Computed values

## gas-phase RuHF$_{4}$···BH$_{3}$ adduct formed prior to ligand exchange to RuH$_{2}$F$_{3}$ and BH$_{2}$F, spin-3/2 state
ωB97X-D3(BJ) results
ruthenium–fluorine distance for the bond that the reaction cleaves: 2.22 Å
Mayer bond order (MBO) of the Ru–F bond cleaved during the reaction: 0.18
boron–hydrogen distance for the bond that the reaction cleaves: 1.28 Å
Mayer bond order (MBO) of the B–H bond cleaved during the reaction: 0.67
Ru–H distance (bond formed in the reaction): 3.38 Å
Mayer bond index of the Ru-H bond that the reaction creates: 0.00